DFT results

According to HSE, rhombohedral LaYSbTe (R3m) has a formation enthalpy of -1.62 eV per atom.
According to AM05, tetragonal VMoTaO₆ (P4₂nm) (remark: not the ground state; doubtful: it includes the strain energy of another functional's geometry) has a formation enthalpy of -2.35 eV per atom.